First-principles data

formula & symmetry & case & theory & electronic density of states near the Fermi level (within about 0.4 eV) [states/eV per atom] \\
\hline
Hf₄CuZn₃ & P4/mmm, #123 & neutral antisite Hf on the Zn sublattice (site 2 of 2), supercell of 32 atoms & DFT (r2SCAN) & 0.791 \\